First-principles data

CH2OH_ad on the rhodium (111) facet already bearing Cp ligands at a surface density of 1.9 nm⁻² (cell cross-section 1.57 nm^2) was studied in rev-vdW-DF2 (remark: this method missed its lab check on clean surfaces), where its formation energy taking CH4(g), H2O(g) and H2(g) as reference states equals 1.03 eV.
Substitutional La on the B site in cubic BN (q = +2, defect density 1×10²⁰ cm⁻³, without phonon-carrier scattering) was studied in HSE06 (partly with r²SCAN force constants) + T-matrix and Boltzmann transport (remark: the same calculation in r2SCAN missed its lab check on dopants that give free carriers; from a small supercell, whose images affect the defect strongly), where its average phonon-defect scattering rate at 3 THz due to the mass difference only equals 3.8 ns⁻¹, its average phonon-defect scattering rate at 4 THz due to the mass difference only equals 21 ns⁻¹, its average phonon-defect scattering rate at 6 THz due to the mass difference only equals 990 ns⁻¹, its average phonon-defect scattering rate at 8 THz due to the mass difference only equals 200 ns⁻¹, its average phonon-defect scattering rate at 12 THz due to the mass difference only equals 64 ns⁻¹ and its average phonon-defect scattering rate at 16 THz due to the mass difference only equals 57 ns⁻¹.
Within LAK on r²SCAN geometries, an O atom (bonded to 3 In; 3.78 Å from the defect) at an O vacancy (charge +2; the missing O was bonded to 3 In and 1 Zn; nearest metals In at 2.0 Å, Zn at 2.3 Å, In at 2.4 Å, In at 2.7 Å and In at 3.5 Å) in amorphous indium-zinc oxide (1:3 In:Zn) (remark: such values missed their lab check; a learned potential made the glass; includes a lasting rearrangement of the glass; the sign means little, as η is near 1) is found to have a NQCC C_Q for ¹⁷O of 3.03 MHz.
Substitutional F on the O site adjacent to substitutional Ge on the La site in hexagonal La2O3 (P-3m1) (charge +1, spin 1/2, on the O site with 6 La at a mean 2.73 Å, about Cs symmetry, nucleus: O with 1 Ge at 1.93 Å and 3 La at 2.50 to 2.58 Å, 1.93 Å from the atom with the most spin, mean of 2 alike) was studied in hybrid DFT (HSE06) (remark: this charge is never the stable one), where its ¹⁷O isotropic hyperfine coupling constant equals -105 MHz, its axial component of the ¹⁷O hyperfine tensor, (A∥ − A_iso)/2 equals -20.4 MHz, its ¹⁷O quadrupole coupling constant equals -4.61 MHz, its nuclear quadrupole coupling asymmetry η equals 0.07, its integrated spin magnetization in the atom's Voronoi volume equals 0.141 electrons and its spin-up minus spin-down s occupation in the atom's PAW sphere equals 0.012 electrons.
Si diffusion along the coincidence interface of Ru(0001) with Si-terminated 3C-SiC(111) (4:3 heterointerface supercell, azimuthal angle 30°, misfit strain of 1.4% and 1.4% accommodated in SiC) was studied in DFT (r2SCAN) (remark: this method missed its lab check; an idealized interface), where its migration energy of the substitutional silicon–ruthenium vacancy complex along [2-1-10] equals 1.29 eV, its migration energy of the substitutional silicon–ruthenium vacancy complex along [01-10] equals 1.29 eV, its Si interstitial(cy) migration barrier along [2-1-10] equals 1.29 eV and its Si interstitial(cy) migration barrier along [01-10] equals 1.29 eV.
Within HISS, complex of one oxygen vacancy and 2 fluorine atoms near the a-HfO2/a-SiO2 interface (within non-crystalline SiO2, 5.5 Å from interface no. 1) (remark: one site in one model; shallow levels aren't counted) is found to have a charge state stable throughout the band gap of amorphous HfO2 of 0.00 e.
Within B3LYP-D4/C-PCM, the fourth transition state in the aqueous cleavage of the Hf-O bond of Hf(OSiH3)2(OH)-OSiH3 (a cluster model of a silicate of Hf) by HF2⁻ (3 further explicit waters, etchant at 1 mol/L, a path on which the metal first binds the new group; at this point: Hf-O breaks) is found to have a Hf–O distance to the leaving group of 3.300 Å and an unsigned wavenumber of the imaginary mode of 81 cm^-1.
Within r²SCAN+rVV10//rev-vdW-DF2, the reaction HfCp2* → Hf(Cp)* + (Cp)* on Si-terminated HfSi(210) (axes b < c < a) (remark: this method puts whole depositions too far uphill) is found to have a ΔE of reaction with adsorbates at infinite separation of -0.16 eV.
the reaction chd* → cyclo[CH2CHCHCHCHCH]* + H* on Ru(0001) precovered with 1.9 (Cp) per nm² (1.59 nm² cell, chd: 1,3-cyclohexadiene) was studied in optB88-vdW//rev-vdW-DF2 (remark: the same calculation in rev-vdW-DF2 missed its lab check on clean surfaces' barriers; the clean surface's cell may differ in width), where its transition-state destabilization relative to the clean surface, both energies referenced to the gas (positive = less stable) equals 0.47 eV.
Within hybrid DFT (HSE06), substitutional Li on the Al site adjacent to a N vacancy in 2H-AlN (charge -2, spin 1/2, about Cs symmetry, nucleus: Al with 4 N at 1.86 to 1.91 Å, 5.86 Å from the atom with the most spin, mean of 2 alike) (remark: the isotropic part lacks core polarization) is found to have a smallest-magnitude principal value of the ²⁷Al hyperfine tensor of 13.3 MHz, an intermediate-magnitude principal value of the ²⁷Al hyperfine tensor of 13.6 MHz and an aluminum-27 A-tensor principal value with the largest magnitude of 17.4 MHz.
the aqueous Ge(OH)F2-OSiH3 + HF reaction (Ge–O cleavage, SiGe oxide cluster model) (associative pathway, 3 additional explicit waters, etchant concentration 1 mol/L) was studied in PBE0-D3(BJ)/SMD//B3LYP-D4 (remark: this method missed its lab check; the change with temperature is unreliable; another path, with a much lower barrier, may be taken instead), where its per-bond log10 TST rate (rate in s⁻¹) for 1 M etchant at T = 80 °C equals 7.5.
Within HSE06 ΔSCF, an O atom (bonded to 1 In at 2.02 Å and 2 Hf at 2.05 to 2.17 Å; 2.3 Å from the defect's centre; 0.3 Å into the amorphous In3GaZn2O8 from the interface) at an O vacancy (charge +2; 0.7 Å into the amorphous In3GaZn2O8 from the interface) in a stack of amorphous HfO2 on amorphous In3GaZn2O8 (remark: atoms' shifts narrowly missed their lab check; one small model of the interface) is found to have an O 1s core-level shift with respect to the mean binding energy in the interior of a-In3GaZn2O8 without the defect of 0.24 eV.
a free-standing Hf0.5Zr0.5O2 slab (parent phase: antipolar orthorhombic Pbca, orientation: (001), cation layers: 6) (indexed on a 10.0 × 5.2 × 5.1 Å cell, Hf and Zr in alternate planes, bare, doped with 1 Ge for Hf per 53 Å² cell, dopants in the middle layers) was studied in r²SCAN on r²SCAN+rVV10 geometries (remark: not checked against measurements), where its Ge dissolution energy from rutile-phase GeO2, with monoclinic HfO2 as by-product equals 1.056 eV per Ge and its absolute difference in vacuum-level step between the doped and undoped films equals 0.11 eV.
InGaZnO4 (R3m) with B on 6.25% of the In sites (7.7×10²⁰ cm⁻³) (crystal with Ga and Zn in separate layers, periodic array of neutral dopants, at the undoped r2SCAN lattice, site symmetry 3m, no spin-orbit coupling) was studied in DFT (r2SCAN) (remark: not checked against measurements; another form is close in energy, and other methods may prefer it), where its v_doped/v_undoped (conduction band velocity, supercell folding corrected, at the filling level for one electron per dopant) equals 0.97, its conduction-band unfolding weight at the nominal Fermi energy for one electron per impurity equals 95 %, its B character of the conduction band at the Fermi level corresponding to one electron per dopant equals 0.4 % and its replaced-atom character of the undoped conduction band at the energy corresponding to a filling of one electron per dopant equals 1.8 %.
A surface Zn atom (bonded to 3 O, and to Cl of the adsorbate; 1.3 Å below the adsorbate-free surface's top heavy atom) beside reacted SiH2Cl2 (split into ClH2Si (on O) and Cl (on Zn)) on hydroxylated wurtzite ZnO(0001), with 5.6 bridging OH per nm² (coverage 0.92 per nm²) was studied in r²SCAN on r²SCAN+rVV10 geometries (remark: the slab has an unscreened polarization field; other products may be lower), where its Zn Bader charge (ground state) equals 1.25 e and its Bader charge of Zn with the core hole (hole charge included) equals 1.82 e.
Within PBEsol on HSE06 geometries, substitutional Al on the Zr site adjacent to substitutional F on the O site in ordered Hf0.5Zr0.5O2 (Pc) (polar orthorhombic phase, Hf and Zr in alternate (001) planes, charge +1, spin 1/2, on the O site with 2 Hf and 1 Zr at a mean 2.11 Å, about C1 symmetry, nucleus: Hf with 7 O at 2.02 to 2.30 Å, 2.3 Å from the atom with the most spin) (remark: a lower, rearranged state exists) is found to have an integrated spin magnetization in the atom's Voronoi volume of -0.005 electrons.